Calculated properties

CaLaPS (11-20) [R3m], CaLaPS-terminated, with CaLaPS beneath by r²SCAN+rVV10 -> filled surface states above valence top 0.36 eV, tensile surface stress averaged over directions 0.7 N/m
SiO2 [P-1], (010) surface, ending in O over Si by r2SCAN -> filled surface states above valence top 3.65 eV, empty surface states below conduction bottom 1.61 eV, tensile surface stress averaged over directions -0.2 N/m